BH3 adsorbed on Ru(0001) with an Cl precoverage of 5.9 nm⁻² (slab area 1.02 × 10⁻¹⁴ cm² per cell) was studied in rev-vdW-DF2, where its shortest bond from adsorbate B to surface Ru equals 2.21 Å, its shortest bond from adsorbate H to surface Ru equals 1.74 Å and its longest B-H bond length within the adsorbate equals 1.38 Å.

Within rev-vdW-DF2, the BH3/RuAl(110) adsorption system with a bare substrate (molecular adsorbate, areal density 1.00 nm⁻²) (remark: partly dissociated, with a bond stretched by over 18%) is found to have a shortest bond from adsorbate B to surface Ru of 2.19 Å.